Computed values

CaMg4Au2 [P42/mnm] by r²SCAN (remark: metallic, and in good metals electrons carry most of the heat) → bulk-to-shear modulus ratio 2.62, longitudinal sound velocity vL 3.82 km/s, transverse sound velocity 1.92 km/s, Debye velocity 2.15 km/s, θD 229 K, lower limit of lattice thermal conductivity 0.54 W/m·K
trigonal vanadium manganese gallium carbide (VMnGaC) [P-3m1, trigonal] by r²SCAN → stiffness matrix element C11 318 GPa, stiffness matrix element C12 78.6 GPa, stiffness matrix element C13 116 GPa, stiffness matrix element C33 318 GPa, stiffness matrix element C44 122 GPa, stiffness matrix element C14 -2.9 GPa
tetragonal CaNiCN [P4/nmm, tetragonal] by r²SCAN → mean net atomic charge of Ca from Bader analysis 1.44 e, mean net atomic charge of Ni from Bader analysis 0.26 e, mean net atomic charge of C from Bader analysis -0.05 e, mean net atomic charge of N from Bader analysis -1.64 e
monoclinic thallium protactinium fluoride (Tl2PaF7) [C2/c, monoclinic] by r²SCAN → me*[001] 16 mₑ
monoclinic gadolinium nickel boride (Gd3Ni19B10) [C2/m, monoclinic] by r²SCAN → number of 2p electrons per boron atom in filled states 2.7, barycentre of the filled part of the B 2p band referenced to the Fermi energy -4.58 eV
Ta3NbRu2 [Cmmm] by r²SCAN → mean net atomic charge of Ta from Bader analysis 0.83 e, mean net atomic charge of Nb from Bader analysis 0.14 e, mean net atomic charge of Ru from Bader analysis -1.32 e
monoclinic lithium copper cobalt oxide (Li4CuCo5O12) [C2/m, monoclinic] by r²SCAN+U → electron effective mass m* 22.00 mₑ
monoclinic iron chloride (FeCl2) [C2/m, monoclinic] by r²SCAN+U+rVV10 → stiffness matrix element C44 5.8 GPa, stiffness matrix element C55 6.9 GPa, stiffness matrix element C66 3.9 GPa, stiffness matrix element C15 -2.1 GPa, stiffness matrix element C25 1.8 GPa, stiffness matrix element C35 -0.1 GPa
monoclinic potassium lanthanum tin selenide (KLaSnSe4) [P21, monoclinic] by r²SCAN+rVV10 → cell volume per atom 31.2 Å³/atom
orthorhombic francium iron sulfide (Fr2FeS2) [Ibam, orthorhombic] by r²SCAN+rVV10 → cell volume per atom 32.5 Å³/atom
monoclinic La6CN2F3 [C2/m, monoclinic] by r²SCAN → CIE 1976 lightness 64, CIE a* 12, yellowness (b*) 29, CIELAB chroma C* 31
Sr2AgSbO6 [P21/c] by r²SCAN → principal component of the electric field gradient at the antimony site -16.8 ×10²¹ V/m², Sb quadrupolar asymmetry parameter ηQ 0.10, abs(CQ) for Sb 221 MHz, highest nuclear quadrupole resonance frequency of antimony 66.1 MHz